First-principles data

According to rev-vdW-DF2, 6-atom Nb nucleus on a substrate-free MoS₂ monolayer with one S vacancy for every 16 top S sites (unreacted with the surface) (remark: the same calculation in r2SCAN+rVV10 missed its lab check; rests on an intact structure that is metastable against reacting with the surface; the flat form isn't level) has a total energy difference, heaped or upright configuration minus flat-lying configuration of -1.41 eV. At the PBEsol level, P diffusion in bulk hcp Ru (remark: the same calculation in r2SCAN missed its lab check) shows an energy barrier for migration of the pair formed by P on a Ru site and a Ru vacancy of 1.42 eV and a migration barrier of the P interstitial or interstitialcy of 1.12 eV. According to HSE06, a pair made of silicon-site boron and silicon-site vanadium in 4H-SiC (ground-state structure at each charge state q) (remark: not checked against measurements) has a defect level E(0/-1) − Ev, hydrostatic strain with ΔV/V₀ = -1.5% of 1.570 eV, a defect level E(0/-1) − Ev, hydrostatic strain with ΔV/V₀ = +1.5% of 1.479 eV, a CTL (0/-1) referenced to the valence band edge, -2% in-plane biaxial strain on (001) of 1.576 eV, a CTL (0/-1) referenced to the valence band edge, +2% in-plane biaxial strain on (001) of 1.304 eV, a CTL (0/-1) from the valence band edge at -1% strain, [100] uniaxial loading, most favourable orientation of 1.472 eV and a CTL (0/-1) from the valence band edge at +1% strain, [100] uniaxial loading, most favourable orientation of 1.459 eV. According to r²SCAN on HSE06 geometries, titanium-site nickel in rutile TiO₂ (charge +2, spin 1, about Cs symmetry, nucleus: Ti with 6 O at 1.81 to 2.20 Å, 2.2 Å from the atom with the most spin) (remark: hardly checked against measurements for such a metal; a lower, rearranged state exists; the ground state is unsure; in a test radical the isotropic part was over 25% off the all-electron value) has a ⁴⁷Ti isotropic hyperfine coupling constant of 3.59 MHz and a dipolar hyperfine constant T for ⁴⁷Ti (A∥ = a_iso + 2T) of -0.04 MHz. At the PBEsol on r²SCAN+rVV10 geometries level, a polar o-phase (Pca21) Hf₀.₅Zr₀.₅O₂ (001) film with 6 layers of metal ions and vacuum on both sides (c as polar axis, alternating Hf and Zr planes, 1×2 cell, positive face terminated by 2 OH⁻ and negative face by 2 H⁺, 1 Ba for Hf with 1 O vacancy per cell of 53 Å², dopants in the outermost cation layer on the positive side) (remark: the same calculation in r2SCAN+rVV10 missed its lab check; includes a lasting rearrangement of the host; includes a rearrangement of a face with the dopants in the middle) shows a Ba segregation energy relative to the film center, negative if favourable of -2.049 eV per Ba. At the PBEsol on HSE06 geometries level, an As dangling bond (backed by two Ga) (charge +1; 0.8 Å into the GaAs from the interface; nearest its centre are As at 0.0 Å, Ga at 2.5 Å and As at 2.5 Å) in a stack of Al₂O₃ film on the As-terminated GaAs(001) substrate (remark: atoms' shifts narrowly missed their lab check; one small model of the interface) shows a defect-induced As 3d BE shift in the initial-state approximation (one atom, 0.0 Å from the defect center) of 0.51 eV, a defect-induced Ga 2p BE shift in the initial-state approximation (one atom, 2.5 Å from the defect center) of 0.24 eV, a defect-induced As 3d BE shift in the initial-state approximation (one atom, 2.5 Å from the defect center) of 1.31 eV, a defect-induced Ga 2p BE shift in the initial-state approximation (one atom, 2.6 Å from the defect center) of 0.24 eV, a defect-induced Al 2p BE shift in the initial-state approximation (one atom, 2.9 Å from the defect center) of 0.17 eV and a defect-induced O 1s BE shift in the initial-state approximation (one atom, 3.3 Å from the defect center) of 0.23 eV. At the r²SCAN+rVV10 level, one CO2 molecule in GeSe₂ in the amorphous state (at the bottleneck in one periodic cell, closest contact 2.99 Å between C of the gas and Se of the glass, opening centred 1.75 Å from the nearest atom of the undisturbed structure) (remark: not checked against measurements; a learned potential made the glass; counted from a lower form of the glass) shows an activation energy for permeation, from the gas phase to the top of the easiest path through the glass of 0.88 eV, an Ea for diffusion (highest transition state on the easiest route through the glass vs. the most stable site) of 1.32 eV and a ZPE correction to the activation energy of permeation of 0.02 eV. At the PBE0-D3(BJ) level, the gas-phase reaction LaCp2Et → LaCp2 + Et (remark: not checked against measurements) shows a ΔS of reaction at T = 298 K and p = 1 bar of 175 J/(mol K). According to TASK on r²SCAN geometries, orthorhombic MgZnO₂ (Pmc2₁) doped with Al at 3.12% of the Mg sites, i.e. 6.6×10²⁰ Al per cm³ (ordered alloy, neutral dopants in a periodic supercell, undoped r2SCAN lattice parameters, without SOC) (remark: not checked against measurements) has a Fermi level position above the CBM (pristine host, same electron density, compensating jellium) of 0.691 eV. According to r²SCAN, AlAs (space group F4̄3m) (compressive loading in the [100] direction, uniaxial stress state) has a tensile modulus at low strain of 81 GPa. According to r²SCAN, Hf₀.₅Zr₀.₅O₂ + 12.5 at.% Al + 6.25 at.% Mo (cation basis), orthorhombic Pbca, antipolar (fully relaxed Hf₁₃Zr₁₃Al₄Mo₂O₆₄ supercell, one special quasi-random structure) (remark: not checked against measurements) has a relative energy (polar Pca2_1 phase = 0) of 41.8 meV per formula unit. At the harmonic transition-state theory on RPBE//rev-vdW-DF2 level, the reaction Al(N(CH3)2)I* → Al(N(CH3)2)* + I* on Al/Cu-terminated η2-CuAl(001) (axes b < c < a) shows a log₁₀ of the forward rate constant kf (s⁻¹) at 200 °C of 7.3, a log₁₀ of the forward rate constant kf (s⁻¹) at 300 °C of 8.2, a log₁₀ of the forward rate constant kf (s⁻¹) at 400 °C of 8.8 and a 300 °C reverse rate constant per site at unit coverages, log10(k/s⁻¹) of 9.9. According to LDA on r²SCAN+rVV10 geometries, a wurtzite Al₀.₈₆Sc₀.₁₄N(0001) slab between two WSi₂(110) contacts held at equal potential (8 cation planes thick, ordered alloy with zigzag chains of the rarer cation, tetragonal WSi2 strained to fit the film, abrupt single-domain model) (remark: the same calculation in HSE06 missed its lab check; the electrode is strained by up to 7.7%; an electrode reconstructed) has an electron Schottky barrier height with polarization pointing away from the interface of 1.33 eV, an electron Schottky barrier height with polarization pointing toward the interface of 1.70 eV, a p-type Schottky barrier with polarisation pointing away from the interface of 2.13 eV and a Φp (P pointing toward the interface) of 1.75 eV. According to binary-encounter-Bethe (BEB) theory on G0W0 levels//ωB97X-D3(BJ), gaseous IrOF2 (name: difluorooxoiridium) (remark: not checked against measurements) has a total electron impact ionisation cross-section at 12 eV of 0.185 Å², a total electron impact ionisation cross-section at 15 eV of 0.721 Å², a total electron impact ionisation cross-section at 20 eV of 2.31 Å², a total electron impact ionisation cross-section at 30 eV of 5.08 Å², a total electron impact ionisation cross-section at 50 eV of 7.77 Å² and a total electron impact ionisation cross-section at 70 eV of 8.76 Å². According to r²SCAN+rVV10, an individual Ir atom on the (100) surface of Au (remark: this method missed its lab check on barriers; the adatom is metastable, as it's lower once it enters or rearranges the surface; functionals disagree on its spin) has a ΔE_hop, easy direction of 1.422 eV and an exchange-mechanism migration barrier of the adatom at the surface of 0.145 eV. According to PBEsol at r²SCAN's lattice, a pair made of indium-site hafnium and an oxygen interstitial in c-In₂O₃ (charge -1, C1 symmetry, local vibrational mode: the highest of 5) (remark: its lab check passed, but had no case like this) has a harmonic vibrational frequency (80-site supercell, single k-point) of 737 cm^-1. At the r²SCAN+rVV10 level, initially bare Ta(110), after adsorbing 9.8 O per nm² (0.92 nm² cell) shows a number of back bonds broken in the simulation cell of 0. At the PBEsol ΔSCF on r²SCAN+rVV10 geometries level, an O atom (bonded to O, and to Si of the surface; one of 2 alike) of intact adsorbed O3 on pristine β-Si₃N₄(101̄0) (adsorption density 0.76 nm⁻²) (remark: its lab check passed, but had no case like this; a bond of the surface opens; less sure, as electrons probably drifted into a level that the hole pulls down) shows an EB(O 1s) (adsorbate-free surface E_vac = 0, calibrated to one experimental line) of 538.36 eV. At the HSE06 on r²SCAN geometries level, a Ga atom (bonded to 4 O; 2.52 Å from the defect) at an O vacancy holding one H (charge -1; as H on metal; the missing O was bonded to 4 Zn; nearest metals Zn at 1.6 Å, Zn at 1.8 Å, Zn at 1.8 Å, Zn at 2.3 Å and Zn at 3.1 Å) in amorphous In-Ga-Zn oxide (In:Ga:Zn = 1:3:6) (remark: such values missed their lab check; a learned potential made the glass; metals trap two of the electrons, and in HSE06 such forms are almost never as stable as charge +1) shows a C_Q(⁷¹Ga) of -11.3 MHz. At the RPBE//rev-vdW-DF2 level, H scission step AlH₂(N(CH₃)₂)* → AlH(N(CH₃)₂)* + H* on the Al termination of NiAl(100) shows an ETS − EIS, with the adsorbed reactant as initial state of 0.37 eV and a transition-state energy relative to the gas-phase reactant of -1.68 eV. At the ωB97M-V//ωB97X-D3(BJ) level, the gas-phase abstraction reaction of WBr₅ with GeH₃ to give WBr₄ and GeH₃Br (remark: this method missed its lab check on transition metals' reaction enthalpies; strong spin-orbit coupling is left out) shows a ΔrH(298 K) of -182.5 kJ mol⁻¹, a free enthalpy of reaction ΔrG at 100 °C and 1 bar of -181.0 kJ mol⁻¹, a free enthalpy of reaction ΔrG at 200 °C and 1 bar of -180.1 kJ mol⁻¹, a free enthalpy of reaction ΔrG at 300 °C and 1 bar of -179.1 kJ mol⁻¹ and a free enthalpy of reaction ΔrG at 400 °C and 1 bar of -178.0 kJ mol⁻¹. According to HSE06, N on O's site next to Zr on Hf's site in monoclinic HfO2 (space group P21/c) (charge +2, spin 1/2, on the O site with 3 Hf at a mean 2.08 Å, about C1 symmetry, nucleus: Hf with 6 O at 2.05 to 2.23 Å and 1 N at 2.24 Å, 2.24 Å from the atom with the most spin) (remark: the isotropic part lacks core polarization) has a ¹⁷⁷Hf principal hyperfine coupling constant (smallest in magnitude) of -13.8 MHz, a ¹⁷⁷Hf principal hyperfine coupling constant (middle by magnitude) of -14.5 MHz and a principal component of A(¹⁷⁷Hf) with the largest absolute value of -16.5 MHz. At the r²SCAN+rVV10 level, the etch step (*Ge)2(*GeBr)GeBr + HCl(g) → (*Ge)2GeBrCl + *GeHBr (HCl breaking the Ge-Ge dimer bond) on (2×1)-reconstructed Ge(100) surface with each dimer atom capped by a single Br (computational cell spanning 1.28 nm² in the surface plane) shows a new Ge-Cl bond length in the product of 2.16 Å and a new Ge-H bond length in the product of 1.56 Å. At the PBEsol on r²SCAN geometries level, Cr migration by the vacancy mechanism in HfN (space group Fm-3m) (on Hf's site, paired with a vacancy of Hf) (remark: not checked against measurements; activation energies built on it missed their lab check) shows an Em (3D) of 3.54 eV and a highest saddle-point energy for solute jumps, relative to the most stable solute–vacancy pair of 2.09 eV.